Computed values

Calculations on CuPO4 in C2/c with r²SCAN+rVV10 yield a density ρ of 3.66 g/cm³, an energy above the convex hull of competing phases of 81 meV per atom and a cohesive energy (E_coh) of 4.80 eV atom⁻¹.
With r²SCAN+rVV10, we obtain for La3CsSb2Te2 in P6_3/mmc a density ρ of 5.63 g/cm³, an energy above the convex hull of competing phases of 5 meV per atom and a cohesive energy (E_coh) of 4.64 eV atom⁻¹.